Calculated properties

cleavage of the In-O bond in In(OH)2(H2O)-OSi(OH)3 (a model cluster for In silicate) by aqueous H3PO4, 3 further explicit waters, etchant at 1 mol/L, a path on which the metal first binds the new group
functional: LC-ωPBE-D3(BJ)/SMD//B3LYP-D4
remark: this method missed its lab check; the change with temperature is unreliable; the metal has fewer neighbors than in many solids, so may react far more easily than its film; the metal may hold too few waters; ωB97M-V's barriers on metals are below measured ones; forms with a further bridge, which can be much lower, were left out
decadic logarithm of the Eyring–Polanyi rate per bond in s⁻¹ at 80 °C with etchant at 1 mol dm⁻³: 5.4
decadic logarithm of the Eyring–Polanyi rate per bond in s⁻¹ at 160 °C with etchant at 1 mol dm⁻³: 7.0

the aqueous oxidation of the Si-H bond of SiF3-H by H2O2 with NH3, 3 further explicit waters, etchant at 1 mol/L, its parts already together, multistep oxidation
functional: r2SCAN-D4/SMD//B3LYP-D4
remark: this method missed its lab check; the change with temperature is unreliable
per-bond log10 TST rate (rate in s⁻¹) for 1 M preassociated etchant at T = 80 °C: 7.0

wet-etch scission of the Si-O bond in the silicon oxynitride cluster Si(NH2)(OH)2-OSiH3 by 2 × HF, 3 further explicit waters, etchant at 1 mol/L, its parts already together, associative path
functional: LC-ωPBE-D3(BJ)/SMD//B3LYP-D4
remark: this method missed its lab check; the change with temperature is unreliable; probably overstates the barrier, as another protonated group would leave first
per-bond log10 TST rate (rate in s⁻¹) for 1 M preassociated etchant at T = 80 °C: 6.6

reaction SiF3-OTi(OH)3 + H2O assisted by H3PO4 (aqueous Si–O cleavage, Ti silicate cluster model), 3 further explicit waters, etchant at 1 mol/L, associative path
functional: r2SCAN-D4/SMD//B3LYP-D4
remark: this method missed its lab check; the change with temperature is unreliable; the metal has fewer neighbors than in many solids, so may react far more easily than its film; the metal may hold too few waters; forms with a further bridge, which can be much lower, were left out
decadic logarithm of the Eyring–Polanyi rate per bond in s⁻¹ at 80 °C with etchant at 1 mol dm⁻³: 4.7
decadic logarithm of the Eyring–Polanyi rate per bond in s⁻¹ at 160 °C with etchant at 1 mol dm⁻³: 4.7

Si-C bond cleavage of the Si(OH)3-CH2F cluster by F⁻ in aqueous solution (pristine or plasma-exposed low-k film model), 3 further explicit waters, etchant at 1 mol/L, associative path
functional: DLPNO-CCSD(T)/CBS//B3LYP-D4 plus ωB97M-V/SMD solvation
remark: this method missed its lab check; the change with temperature is unreliable
decadic logarithm of the Eyring–Polanyi rate per bond in s⁻¹ at 80 °C with etchant at 1 mol dm⁻³: -7.7

water attack on the Si-O bond of Si(CH2SiH3)(OH)2-OSiH3 that cleaves it with H3PO4 assistance, in aqueous solution (cluster model of a low-k dielectric or silane monolayer), 3 further explicit waters, etchant at 1 mol/L, associative path
functional: PBE0-D3(BJ)/SMD//B3LYP-D4
remark: this method missed its lab check; the change with temperature is unreliable
decadic logarithm of the Eyring–Polanyi rate per bond in s⁻¹ at 80 °C with etchant at 1 mol dm⁻³: -2.9
decadic logarithm of the Eyring–Polanyi rate per bond in s⁻¹ at 160 °C with etchant at 1 mol dm⁻³: -2.0

aqueous cleavage of the Si-O bond of Si(OSiH3)2(O⁻)-OSiH3 (a cluster model of SiO2 in an alkali) by water (helped by H3PO4), 3 further explicit waters, etchant at 1 mol/L, associative path
functional: r2SCAN-D4/SMD//B3LYP-D4
remark: this method missed its lab check; the change with temperature is unreliable
decadic logarithm of the Eyring–Polanyi rate per bond in s⁻¹ at 80 °C with etchant at 1 mol dm⁻³: 4.6
decadic logarithm of the Eyring–Polanyi rate per bond in s⁻¹ at 160 °C with etchant at 1 mol dm⁻³: 5.9

the aqueous cleavage of the B-O bond of [B(OH)F2-OSiH3]⁻ (a cluster model of borosilicate glass) by HF with H3O⁺, 3 further explicit waters, etchant at 1 mol/L, its parts already together, dissociative path
functional: r2SCAN-D4/SMD//B3LYP-D4
remark: this method missed its lab check
per-bond log10 TST rate (rate in s⁻¹) for 1 M preassociated etchant at T = 25 °C: 3.8

combined attack of H3PO4(aq) and H3O⁺(aq) that cleaves the Si–N bond in silicon nitride modeled as the cluster Si(NHSiH3)(NH2)2-NHSiH3, 3 further explicit waters, etchant at 1 mol/L, its parts already together, associative path
functional: LC-ωPBE-D3(BJ)/SMD//B3LYP-D4
remark: this method missed its lab check; the change with temperature is unreliable; probably overstates the barrier, as another protonated group would leave first; ωB97M-V's Si-N barriers are far below those from measured etch rates
per-bond log10 TST rate (rate in s⁻¹) for 1 M preassociated etchant at T = 80 °C: 6.9
per-bond log10 TST rate (rate in s⁻¹) for 1 M preassociated etchant at T = 160 °C: 8.2

cleavage of the Si–N bond in the silicon nitride model cluster Si(NHSiH3)(NH2)2-NHSiH3 by aqueous OH⁻ in the presence of N(CH3)4⁺, 3 further explicit waters, etchant at 1 mol/L, its parts already together, associative path
functional: LC-ωPBE-D3(BJ)/SMD//B3LYP-D4
remark: this method missed its lab check; the change with temperature is unreliable; ωB97M-V's Si-N barriers are far below those from measured etch rates
per-bond log10 TST rate (rate in s⁻¹) for 1 M preassociated etchant at T = 80 °C: 3.3

the aqueous cleavage of the Si-H bond of SiH(SiH3)F-H (a cluster model of silicon) by HF2⁻, 3 further explicit waters, etchant at 1 mol/L, associative path
functional: r2SCAN-D4/SMD//B3LYP-D4
remark: this method missed its lab check; the change with temperature is unreliable
decadic logarithm of the Eyring–Polanyi rate per bond in s⁻¹ at 80 °C with etchant at 1 mol dm⁻³: 5.8

Si-Cl cleavage reaction between the HF2⁻ anion and halogen-etched silicon in aqueous media (cluster model: Si(SiH3)3-Cl), 6 further explicit waters, etchant at 1 mol/L, associative path
functional: r2SCAN-D4/SMD//B3LYP-D4
remark: this method missed its lab check; the change with temperature is unreliable; rough, as its top isn't a saddle
decadic logarithm of the Eyring–Polanyi rate per bond in s⁻¹ at 80 °C with etchant at 1 mol dm⁻³: 5.6

reaction SiF3-SiH2SiH3 + F⁻ (Si-Si cleavage, aqueous, Si cluster model), 3 further explicit waters, etchant at 1 mol/L, associative path
functional: DLPNO-CCSD(T)/CBS//B3LYP-D4 plus ωB97M-V/SMD solvation
remark: this method missed its lab check; the change with temperature is unreliable
decadic logarithm of the Eyring–Polanyi rate per bond in s⁻¹ at 80 °C with etchant at 1 mol dm⁻³: 1.4

In–O bond cleavage in InCl2(H2O)-OIn(OH)2(H2O) (a cluster model of In2O3) by HCl in aqueous solution, 3 further explicit waters, etchant at 1 mol/L, its parts already together, a path on which the metal first binds the new group
functional: ωB97M-V/C-PCM//B3LYP-D4
remark: this method missed its lab check; the change with temperature is unreliable; the metal has fewer neighbors than in many solids, so may react far more easily than its film; the metal may hold too few waters; ωB97M-V's barriers on metals are below measured ones; forms with a further bridge, which can be much lower, were left out
per-bond log10 TST rate (rate in s⁻¹) for 1 M preassociated etchant at T = 80 °C: 5.6

splitting of the Hf–N bond of Hf(OH)3-NHHf(OH)3 (a molecular model of the oxidised surface of hafnium nitride) on reaction with HF in water, 3 further explicit waters, etchant at 1 mol/L, a path on which the metal first binds the new group
functional: LC-ωPBE-D3(BJ)/SMD//B3LYP-D4
remark: this method missed its lab check; the change with temperature is unreliable; the metal has fewer neighbors than in many solids, so may react far more easily than its film; the metal may hold too few waters; ωB97M-V's barriers on metals are below measured ones; forms with a further bridge, which can be much lower, were left out
decadic logarithm of the Eyring–Polanyi rate per bond in s⁻¹ at 80 °C with etchant at 1 mol dm⁻³: 2.6

aqueous cleavage of the Si-O bond of SiF-O at a bridgehead of the cage Si(OSiH2O)3SiH (a cluster model of SiO2) by HF, 3 further explicit waters, etchant at 1 mol/L, associative path
functional: r2SCAN-D4/SMD//B3LYP-D4
remark: this method missed its lab check; the change with temperature is unreliable
decadic logarithm of the Eyring–Polanyi rate per bond in s⁻¹ at 80 °C with etchant at 1 mol dm⁻³: 3.5

cleavage of the Si–N bond in the silicon nitride model cluster Si(NHSiH3)(OH)2-NHSiH3 by aqueous OH⁻ in the presence of N(CH3)4⁺, 3 further explicit waters, etchant at 1 mol/L, its parts already together, associative path
functional: LC-ωPBE-D3(BJ)/SMD//B3LYP-D4
remark: this method missed its lab check; the change with temperature is unreliable; ωB97M-V's Si-N barriers are far below those from measured etch rates
per-bond log10 TST rate (rate in s⁻¹) for 1 M preassociated etchant at T = 80 °C: 3.9

the aqueous cleavage of the Si-O bond of Si(OSiH3)3-OSiH3 (a cluster model of SiO2) by HF with H3PO4, 3 further explicit waters, etchant at 1 mol/L, its parts already together, associative path
functional: r2SCAN-D4/SMD//B3LYP-D4
remark: this method missed its lab check; the change with temperature is unreliable
per-bond log10 TST rate (rate in s⁻¹) for 1 M preassociated etchant at T = 80 °C: 1.3
per-bond log10 TST rate (rate in s⁻¹) for 1 M preassociated etchant at T = 160 °C: 1.1

aqueous-phase scission of the silicon–oxygen bond in Si(OH)3-OSi(OH)2F (a molecular model for SiO2) by the HF2⁻ ion, 3 further explicit waters, etchant at 1 mol/L, associative path
functional: ωB97M-V/C-PCM//B3LYP-D4
remark: this method missed its lab check; the change with temperature is unreliable
decadic logarithm of the Eyring–Polanyi rate per bond in s⁻¹ at 80 °C with etchant at 1 mol dm⁻³: 4.8

breaking by water, helped by H3PO4, of the Si-Si bond of an edge SiHF-Si on a ten-atom silicon cage capped with H (a (100)-face cluster model of silicon), in aqueous solution, 3 further explicit waters, etchant at 1 mol/L, associative path
functional: ωB97M-V/C-PCM//B3LYP-D4
remark: this method missed its lab check; the change with temperature is unreliable
decadic logarithm of the Eyring–Polanyi rate per bond in s⁻¹ at 80 °C with etchant at 1 mol dm⁻³: -4.8
decadic logarithm of the Eyring–Polanyi rate per bond in s⁻¹ at 160 °C with etchant at 1 mol dm⁻³: -3.6

NH3-assisted H2O2 oxidation of the Si–H bond in Si(SiH3)(OH)2-H in water (Si cluster model), 3 further explicit waters, etchant at 1 mol/L, its parts already together, multistep oxidation
functional: LC-ωPBE-D3(BJ)/SMD//B3LYP-D4
remark: this method missed its lab check; the change with temperature is unreliable
per-bond log10 TST rate (rate in s⁻¹) for 1 M preassociated etchant at T = 80 °C: -3.0

aqueous cleavage of the Si-O bond of Si(OH)2-O in the ring Si(OH)2O(SiH2O)2 (a cluster model of strained SiO2) by HF2⁻ with NH4⁺, 3 further explicit waters, etchant at 1 mol/L, its parts already together, associative path
functional: LC-ωPBE-D3(BJ)/SMD//B3LYP-D4
remark: this method missed its lab check; the change with temperature is unreliable
per-bond log10 TST rate (rate in s⁻¹) for 1 M preassociated etchant at T = 80 °C: 2.3

the aqueous cleavage of the Hf-N bond of HfF3-NH2 (a cluster model of the oxidised surface of a nitride of Hf) by HF with H3O⁺, 3 further explicit waters, etchant at 1 mol/L, its parts already together, a path on which the metal first binds the new group
functional: ωB97M-V/C-PCM//B3LYP-D4
remark: this method missed its lab check; the change with temperature is unreliable; the metal has fewer neighbors than in many solids, so may react far more easily than its film; the metal may hold too few waters; ωB97M-V's barriers on metals are below measured ones
per-bond log10 TST rate (rate in s⁻¹) for 1 M preassociated etchant at T = 80 °C: 4.7

Ge-Si bond oxidation in SiGe (modeled as a Ge(OH)2F-SiH3 cluster) by peracetic acid (PAA) in aqueous solution, 3 further explicit waters, etchant at 1 mol/L, multistep oxidation
functional: ωB97M-V/C-PCM//B3LYP-D4
remark: this method missed its lab check; the change with temperature is unreliable; ωB97M-V's barriers for Ge and SiGe are far above those from measured etch rates
decadic logarithm of the Eyring–Polanyi rate per bond in s⁻¹ at 80 °C with etchant at 1 mol dm⁻³: 1.0

the aqueous cleavage of the Y-O bond of Y(OH)2(H2O)-OY(OH)2(H2O) (a cluster model of Y2O3) by F⁻, 3 further explicit waters, etchant at 1 mol/L, a path on which the metal first binds the new group
functional: r2SCAN-D4/SMD//B3LYP-D4
remark: this method missed its lab check; the change with temperature is unreliable; rough, as its top isn't a saddle; the metal has fewer neighbors than in many solids, so may react far more easily than its film; the metal may hold too few waters; ωB97M-V's barriers on metals are below measured ones; forms with a further bridge, which can be much lower, were left out
decadic logarithm of the Eyring–Polanyi rate per bond in s⁻¹ at 80 °C with etchant at 1 mol dm⁻³: 8.7

aqueous Sn–N bond cleavage by HF and H3O⁺ in the Sn(OH)3-NHSn(OH)3 cluster model of an oxidized tin nitride surface, 3 further explicit waters, etchant at 1 mol/L, its parts already together, a path on which the metal first binds the new group
functional: PBE0-D3(BJ)/SMD//B3LYP-D4
remark: this method missed its lab check; the metal has fewer neighbors than in many solids, so may react far more easily than its film; the metal may hold too few waters; ωB97M-V's barriers on metals are below measured ones; forms with a further bridge, which can be much lower, were left out
per-bond log10 TST rate (rate in s⁻¹) for 1 M preassociated etchant at T = 25 °C: -0.9

neutral Si–O bond hydrolysis in Si(OH)2F–OSiH3 (SiO2 cluster model) in water, 6 further explicit waters, in pure water, associative path
functional: ωB97M-V/C-PCM//B3LYP-D4
remark: this method missed its lab check; the change with temperature is unreliable
common logarithm of the transition-state theory (TST) rate per bond per second in pure water at 80 °C: 3.0
common logarithm of the transition-state theory (TST) rate per bond per second in pure water at 160 °C: 2.8

the aqueous cleavage of the Si-O bond of Si(CH2CH2CF3)(CH3)2-OSiH3 (a cluster model of a silylated oxide or low-k film) by HF with H3O⁺, 3 further explicit waters, etchant at 1 mol/L, its parts already together, direct path with no adduct
functional: r2SCAN-D4/SMD//B3LYP-D4
remark: this method missed its lab check; the change with temperature is unreliable
per-bond log10 TST rate (rate in s⁻¹) for 1 M preassociated etchant at T = 80 °C: -1.7

the aqueous oxidation of the Si-H bond of SiH-H on an edge of a ten-atom cage cut from silicon and capped with H, as on a (100) face (a cluster model of silicon) by peracetic acid with HF, 3 further explicit waters, etchant at 1 mol/L, its parts already together, one-step oxidation
functional: LC-ωPBE-D3(BJ)/SMD//B3LYP-D4
remark: this method missed its lab check; the change with temperature is unreliable
per-bond log10 TST rate (rate in s⁻¹) for 1 M preassociated etchant at T = 80 °C: -10.9

neutral Zn–Se bond hydrolysis in Zn(OH)(H2O)2–SeH (ZnSe cluster model) in water, 3 further explicit waters, in pure water, hydrolysis
functional: r2SCAN-D4/SMD//B3LYP-D4
remark: this method missed its lab check; the change with temperature is unreliable; the metal has fewer neighbors than in many solids, so may react far more easily than its film; the metal may hold too few waters; ωB97M-V's barriers on metals are below measured ones
common logarithm of the transition-state theory (TST) rate per bond per second in pure water at 80 °C: 5.2
common logarithm of the transition-state theory (TST) rate per bond per second in pure water at 160 °C: 6.0

aqueous SiF3-CH2Si(OH)3 + HF2⁻ reaction (Si-C bond broken, SiC or SiCO cluster model), 3 further explicit waters, etchant at 1 mol/L, associative path
functional: PBE0-D3(BJ)/SMD//B3LYP-D4
remark: this method missed its lab check; the change with temperature is unreliable
decadic logarithm of the Eyring–Polanyi rate per bond in s⁻¹ at 80 °C with etchant at 1 mol dm⁻³: -3.6

aqueous-phase scission of the Si-N linkage of the cluster Si(NHSiH3)2(NH2)-NH2 (model for Si3N4) by HO2⁻, keeping the anion's O-O bond unbroken, 3 further explicit waters, etchant at 1 mol/L, associative path
functional: r2SCAN-D4/SMD//B3LYP-D4
remark: this method missed its lab check; the change with temperature is unreliable; ωB97M-V's Si-N barriers are far below those from measured etch rates
decadic logarithm of the Eyring–Polanyi rate per bond in s⁻¹ at 80 °C with etchant at 1 mol dm⁻³: 6.3